Simulation summary

crystal & symmetry & system & theory & remark & result \\
\hline
tetragonal MnCoPt2 & #123 & - & DFT (PBEsol) & not the ground state & density of states within about 0.4 eV of the Fermi energy 1.200 states/eV per atom; spin polarisation in the vicinity of the Fermi level 2.24 %; maximum site-projected spin moment 3.148 Bohr magnetons; orbital contribution to the magnetic moment of the most magnetic element 0.064 Bohr magnetons \\
trigonal Sr2VO3 & #164 & - & HSE12s & not the ground state & calculated bandgap 2.56 eV \\
monoclinic ordered BaZn0.5Hg0.5O2 & #10 & superlattice, 1/1 stacking & SevenNet-l3i5 (machine-learned potential) & - & G_Hill 11.97 GPa; modulus of elasticity (Hill average) 32.86 GPa; ν_VRH 0.372; longitudinal sound velocity vl (polycrystalline) 3.365 km s⁻¹; polycrystalline transverse sound velocity 1.520 km s⁻¹; Debye temperature from elastic constants 176.4 K \\
NiAs-type titanium(II) sulfide & - & - & PBEsol+DMFT & - & maximum long-time d-shell magnetic moment in the paramagnetic phase 0.193 Bohr magnetons; largest equal-time local magnetic moment of any d shell 1.623 Bohr magnetons; effective mass enhancement 1.284 \\